DFT (r2SCAN) run on Rb₂NaInI₃Cl (space group Pm, no. 6) finished: electron band mass = 0.61 m_0
PBEsol+SOC run on sodium lithium indium phosphide NaLi₂InP₂ (space group P-3m1, no. 164) finished: harmonic mean of the directional hole effective masses = 0.717 m_0